[HSE06 ΔSCF on r2SCAN+rVV10 geometries] hydroxylated monoclinic HfO2(-111), with 2.3 terminal OH and 2.3 bridging OH per nm², surface Hf atom (bonded to 6 O and H; 1.7 Å below the adsorbate-free surface's top heavy atom) beside reacted Ta(NMe2)5 (turned into C10H31N5Ta (with H from the slab, on Hf and O)), coverage 0.76 per nm² (remark: its lab check passed, but had no case like this; other products may be lower; less sure, as electrons probably drifted into a level that the hole pulls down; less sure for a transition metal in a compound): binding energy offset of the hafnium 4f7/2 photoemission peak from the substrate's own peak = 0.25 eV